DFT results

compound, space group, case, functional, remark, result
ZrO2, Pca21, "S on O's site, on the 4a site with 3 Zr + 1 O neighbours at a mean 2.23 Å, with the pure elements as reservoirs", r2SCAN with HSE06 band edges, not checked against measurements, formation energy with Fermi level in mid gap 4.97 eV; most stable charge with Fermi level in mid gap 0.00 e
amorphous In-Ga-Zn oxide (In:Ga:Zn = 1:2:1), -, "In atom (bonded to 6 O; 3.25 Å from the defect) at interstitial H (charge -1; as a hydroxyl; nearest metals Ga at 2.4 Å, In at 2.5 Å, Ga at 3.0 Å, In at 3.3 Å and Ga at 3.3 Å)", DFT-r2SCAN, "not checked against measurements; a learned potential made the glass; metals trap two of the electrons, and in HSE06 such forms are almost never as stable as charge +1; includes a lasting rearrangement of the glass; without the cell's charged background, about 0.2 eV higher per unit of positive charge; with the core hole its sign may differ", initial-state In 1s binding-energy shift (relative to its element's mean in the defect-free film) -1.07 eV; initial-state In 1s binding-energy shift (relative to the same atom without the defect) -0.33 eV